Computed values

compound & case & theory & remark & result \\
\hline
amorphous Ga-Zn oxide (Ga:Zn = 1:1) & Zn atom (bonded to 4 O; 3.50 Å from the defect) at an O vacancy holding one H (charge +1; as H on metal; the missing O was bonded to 2 Ga and 1 Zn; nearest metals Zn at 1.9 Å, Ga at 2.1 Å, Ga at 2.2 Å, Ga at 3.2 Å and Zn at 3.2 Å) & HSE06 on r2SCAN geometries & such values missed their lab check; a learned potential made the glass & electric quadrupole interaction constant C_Q(⁶⁷Zn) -28.3 MHz \\
bare Ru(0001) & surface Ru atom (bonded to H and 9 Ru; level with the adsorbate-free surface's top heavy atom; one of 2 alike) beside reacted BuSH (split into C4H9S (on Ru) and H (on Ru)), coverage 0.99 per nm² & PBEsol ΔSCF on r2SCAN+rVV10 geometries & its lab check passed, but had no case like this; other products may be lower & binding energy of the Ru 3d5/2 photoemission line (zero at the Fermi level, calibrated using one measured line) 279.68 eV; E$_B$(Ru 3d5/2) − E$_B$(substrate Ru 3d5/2) -0.31 eV \\